2H-WSe₂, Cl incorporated on the Se sublattice by DD-RSH-CAM => distance from the Cl atom to its nearest neighbour, W (charge +1) 2.44 Å, displacement of the Cl atom from the lattice site (charge +1) 0.12 Å, distance from the Cl atom to its nearest neighbour, W (charge 0) 2.46 Å, displacement of the Cl atom from the lattice site (charge 0) 0.10 Å
Cl_S + V_S pair on opposite faces of a free-standing 2H-WS₂ monolayer by DFT-HSE06 (remark: such sites, shapes and spins missed their lab check) => distance from the Cl atom to its nearest neighbour, W (charge -1) 2.44 Å, Bader charge of the Cl atom (charge -1) -0.58 e